DFT results

hafnium gallium carbide (Hf10Ga6C) (#162), (10-11) face, film thickness 8.7 Å | DFT (PBEsol) | surface energy 2.1 J/m²
calcium indium oxide (Ca4In2O) (#141), (001) face, film thickness 13.7 Å | vdW-DF-cx (remark: doubtful: it includes the strain energy of another functional's geometry) | surface energy 0.9 J/m²
CsAg3Se2 (C2/m), (100) surface, 15.2 Å film | DFT (LDA) (remark: doubtful: it includes the strain energy of another functional's geometry) | surface energy 0.5 J/m²
titanium tantalum indium carbide (Ti3TaIn2C2) (#156), (11-20) face, film thickness 7.8 Å | DFT (r2SCAN) | surface energy 2.4 J/m²
KLaSSe (#160), (11-20) face, film thickness 4.3 Å | r²SCAN+SOC (remark: doubtful: it includes the strain energy of another functional's geometry) | surface energy 0.6 J/m²
lead tin sulfide (Pb4SnS5) (#12), (100) face, film thickness 12.0 Å | r²SCAN+rVV10+SOC (remark: doubtful: it includes the strain energy of another functional's geometry) | surface energy 0.5 J/m²
Y3As2Bi (#164), (10-10) face, film thickness 3.6 Å | SevenNet-0 (machine-learned potential) | surface energy 1.3 J/m²
CaMgNi2In4 (Amm2), (010) surface, 10.5 Å film | PET-OMat-S (machine-learned potential) | surface energy 0.8 J/m²
cadmium mercury zinc sulfide (Cd2Hg2ZnS5) (#119), (100) face, film thickness 8.1 Å | r²SCAN+SOC (remark: doubtful: it includes the strain energy of another functional's geometry) | surface energy 0.4 J/m²
HfZr2MoC4 (C2/m), (010) surface, 4.8 Å film | hybrid DFT (HSE06) (remark: doubtful: it includes the strain energy of another functional's geometry) | surface energy 3.3 J/m²
BaPdIn intermetallic (#198), (001) face, film thickness 10.7 Å | hybrid DFT (HSE06) (remark: doubtful: it includes the strain energy of another functional's geometry) | surface energy 0.6 J/m²
ZrAu2Ga intermetallic (#225), (110) face, film thickness 7.0 Å | hybrid DFT (HSE06) (remark: doubtful: it includes the strain energy of another functional's geometry) | surface energy 1.3 J/m²
MoPd2 (R-3m), (0001) surface, 13.5 Å film | hybrid DFT (HSE06) (remark: doubtful: it includes the strain energy of another functional's geometry) | surface energy 1.0 J/m²
tricopper silicide (Cu3Si) (#221), (111) face, film thickness 10.4 Å | DFT (r2SCAN) | surface energy 1.2 J/m²
ScTa2Ru intermetallic (#71), (010) face, film thickness 4.5 Å | DFT (r2SCAN) | surface energy 2.1 J/m²
chalcopyrite In0.5Ga0.5As, (110) face, film thickness 8.3 Å | HSEsol (remark: doubtful: it includes the strain energy of another functional's geometry) | surface energy 0.7 J/m²